Computed values

Formula	Symmetry	Functional	Remark	Result
Al$_{4}$CaO$_{8}$Sr	No. 6	GGA-PBEsol	doubtful	hole effective mass m$_{h}$* harmonically averaged over directions 1.030 m_e
Br$_{2}$HTl	No. 140	r²SCAN	-	hole effective mass m$_{h}$* harmonically averaged over directions 0.601 m_e
Cs$_{4}$K$_{2}$Rb$_{2}$SSe$_{3}$	No. 42	GAM	doubtful	hole effective mass m$_{h}$* harmonically averaged over directions 2.534 m_e
Br$_{2}$CdCl$_{2}$I$_{2}$IrRb	No. 1	r²SCAN	doubtful	hole effective mass m$_{h}$* harmonically averaged over directions 2.203 m_e
Al$_{2}$Ba$_{2}$Ga$_{2}$SSe$_{7}$	No. 8	LDA	doubtful	hole effective mass m$_{h}$* harmonically averaged over directions 0.605 m_e
CsLiSe	No. 187	MGGAC	doubtful	hole effective mass m$_{h}$* harmonically averaged over directions 1.290 m_e
Ag$_{4}$BaS$_{4}$Sr	No. 12	GGA-PBEsol	-	hole effective mass m$_{h}$* harmonically averaged over directions 0.328 m_e; Voigt–Reuss–Hill shear modulus 23.11 GPa; Hill-averaged Young's modulus 61.84 GPa; largest normal-mode wavenumber at the simulation cell's Brillouin-zone center 267.7 cm^-1; energy of mixing ΔE$_{mix}$ (reference states: SrAg$_{2}$S$_{2}$ and BaAg$_{2}$S$_{2}$, both in space group P$\bar{3}$m1) 5.765 meV/atom; VRH Poisson's ratio 0.338
CsLi$_{2}$NaS$_{4}$Sn$_{2}$	No. 8	r²SCAN	-	hole effective mass m$_{h}$* harmonically averaged over directions 1.382 m_e
B$_{2}$CdGeO$_{6}$	No. 148	LDA	-	hole effective mass m$_{h}$* harmonically averaged over directions 1.588 m_e; Voigt–Reuss–Hill shear modulus 76.65 GPa; Hill-averaged Young's modulus 200.8 GPa; C11 381.5 GPa; C12 143.6 GPa
Ca$_{4}$CdS$_{6}$Sr	No. 12	TASK	-	hole effective mass m$_{h}$* harmonically averaged over directions 0.734 m_e
FLaTe	No. 129	r²SCAN	-	hole effective mass m$_{h}$* harmonically averaged over directions 0.422 m_e; ΔE relative to P63/mmc 40.24 meV/atom
Al$_{6}$As$_{5}$P	No. 21	r²SCAN	-	hole effective mass m$_{h}$* harmonically averaged over directions 0.282 m_e
Pb$_{2}$S$_{3}$TeZn$_{2}$	No. 6	SCAN+rVV10	-	hole effective mass m$_{h}$* harmonically averaged over directions 0.773 m_e
CsF$_{5}$FrRh	No. 47	r²SCAN	doubtful	hole effective mass m$_{h}$* harmonically averaged over directions 7.247 m_e
BiI$_{6}$In$_{2}$Rb	No. 146	GGA-PBEsol	-	hole effective mass m$_{h}$* harmonically averaged over directions 0.603 m_e; C11 10.84 GPa; C12 10.54 GPa; C13 10.64 GPa; C33 15.42 GPa
HgK$_{2}$P$_{2}$Rb$_{2}$	No. 166	GGA-PBEsol	-	hole effective mass m$_{h}$* harmonically averaged over directions 1.666 m_e; Voigt–Reuss–Hill shear modulus 7.85 GPa; Hill-averaged Young's modulus 20.43 GPa; C11 29.03 GPa; C12 9.92 GPa
NaTlSe2S	Cm	GGA-PBEsol	-	hole effective mass m$_{h}$* harmonically averaged over directions 0.407 m_e; Voigt–Reuss–Hill shear modulus 9.09 GPa; Hill-averaged Young's modulus 24.04 GPa; VRH Poisson's ratio 0.322; polycrystalline longitudinal elastic wave velocity v$_{l}$ 2.570 km s⁻¹
PbCd3TeSSe2	Cm	GGA-PBEsol	doubtful	hole effective mass m$_{h}$* harmonically averaged over directions 0.690 m_e
Ca2HgO2Cl2	C2/m	r²SCAN	doubtful	hole effective mass m$_{h}$* harmonically averaged over directions 2.086 m_e
K4SeTe	R-3m	mBEEF	doubtful	hole effective mass m$_{h}$* harmonically averaged over directions 2.594 m_e
CdLiNaO$_{4}$Ti	No. 82	r²SCAN+D3(BJ)	-	hole effective mass m$_{h}$* harmonically averaged over directions 2.808 m_e; largest normal-mode wavenumber at the simulation cell's Brillouin-zone center 741.0 cm^-1
SrCaLaTaO6	Cm	GGA-PBEsol	-	hole effective mass m$_{h}$* harmonically averaged over directions 3.820 m_e
KFeO6Cl	P312	r²SCAN	doubtful	hole effective mass m$_{h}$* harmonically averaged over directions 2.093 m_e
CaO$_{4}$Sr$_{3}$	No. 215	GGA-PBEsol	-	hole effective mass m$_{h}$* harmonically averaged over directions 2.335 m_e; Voigt–Reuss–Hill shear modulus 15.32 GPa; Hill-averaged Young's modulus 42.82 GPa; largest normal-mode wavenumber at the simulation cell's Brillouin-zone center 429.1 cm^-1; energy of mixing ΔE$_{mix}$ (reference states: CaO and SrO, both in space group F$\bar{4}$3m) 9.061 meV/atom; VRH Poisson's ratio 0.397